According to SOGGA, rhombohedral HgInPSe (R3m) has a Hill-averaged shear modulus GH of 22.16 GPa, a polycrystalline Young's modulus (Hill) of 59.28 GPa, an elastic stiffness constant C11 of 93.07 GPa, an elastic stiffness constant C12 of 42.02 GPa, an elastic stiffness constant C13 of 41.62 GPa and an elastic stiffness constant C33 of 111.2 GPa.